Formula & Case & Functional & Remark & Result \\
\hline
B diffusion along the coincidence interface of Ru(0001) with Ti-terminated TiN(111) & matched at 16:13 surface cells, rotated by 13.9°, TiN strained by 0.3% and 0.3% & RPBE & the same calculation in r2SCAN missed its lab check; an idealized interface & E_m of interstitial B along [2-1-10] 1.89 eV; E_m of interstitial B along [01-10] 1.89 eV \\
B diffusion along the coincidence interface of Rh(111) with N-terminated WC-type TaN(0001) & matched at 16:13 surface cells, rotated by 13.9°, TaN strained by 1.5% and 1.5% & PBEsol & the same calculation in r2SCAN missed its lab check; an idealized interface & E_m of interstitial B along [-101] 1.75 eV; E_m of interstitial B along [1-21] 1.75 eV \\
B diffusion in Mo (bulk) & - & PBEsol & the same calculation in r2SCAN missed its lab check & migration barrier of interstitial B 1.24 eV \\
B diffusion along the coincidence interface of Rh(111) with two sheets of graphene & 13 surface cells on 16 of graphene, rotated 13.9°, with graphene strained by -1.6% and -1.6% & r2SCAN+rVV10 & the same calculation in r2SCAN missed its lab check; an idealized interface & E_m of interstitial B along [-101] 0.69 eV; E_m of interstitial B along [1-21] 0.69 eV \\